{"compound": "MgCd₂O₃", "space_group": "Cc, monoclinic", "system": "(010)-oriented surface, 10.4 Å film", "method": "r²SCAN", "E_vac − E_VBM [eV]": 5.8}